Stillinger-Weber (force field) run on S5TeZn6 (space group P3m1) finished: average volume per atom = 21.5 A^3/atom